Computed values

Zr2MoO6 (C2/m) / r²SCAN / mean interatomic distance between zirconium and its 7 nearest neighbouring atoms: 2.166 Å